Calculated properties

[r2SCAN+D3(BJ)-ATM] orthorhombic RbKSe (space group Pnma, #62): hole mass (harmonic mean over directions) = 1.619 m_e
[DFT-r2SCAN] tetragonal LaPtGe2Sn (space group I4mm, #107) (remark: without LO-TO splitting): highest zone-center phonon frequency = 218 cm-1
[MACE-MPA-0 (machine-learned potential)] rhombohedral Au3AgZn4 (space group R-3m, #166), external pressure of 5 GPa: volume = 15.5 Å³/atom
[DFT-r2SCAN] orthorhombic Tl2H2I3Br (space group Fmm2, #42), under biaxial strain of +1% in the (001) plane: energy relative to the unstrained cell = 0.558 meV/atom, mean in-plane stress, positive in tension = 0.267 GPa
[DFT-r2SCAN] TiCuZnGe (space group Pmmm) (remark: without LO-TO splitting): highest zone-center phonon frequency = 306 cm-1
[PET-OMAD-S (machine-learned potential)] tetragonal TiCuAl2 (space group P4/mmm, #123): shear modulus (Hill average) = 65.02 GPa, Young's modulus (Hill average) = 164.0 GPa, elastic constant C11 = 180.1 GPa, elastic constant C12 = 77.31 GPa, elastic constant C13 = 86.20 GPa, elastic constant C33 = 170.8 GPa
[r2SCAN+D3(BJ)] orthorhombic PSF3 (space group Pmn2_1, #31), external pressure of 1.5 GPa: volume = 16.2 Å³/atom
[DFT-PBEsol] tetragonal AgCd2BO4 (space group I-42m, #121): density of states within about 0.2 eV of the Fermi level = 0.116 states/eV per atom, shear modulus (Hill average) = 24.19 GPa, Young's modulus (Hill average) = 68.51 GPa, elastic constant C11 = 170.8 GPa, elastic constant C12 = 128.3 GPa, elastic constant C13 = 122.1 GPa